Simulation summary

When H4 Na4 S3 Te1 (space group P1) is calculated with DFT-PBEsol (remark: doubtful), the ⟨ε∞⟩ is 5.609 and the static refractive index n(0) averaged over directions is 2.368.
We ran DFT-PBEsol on K2SnNbO6 (space group Fm-3m) and found that its lowest zone-center optical phonon frequency (negative if imaginary) is 149.0 cm-1.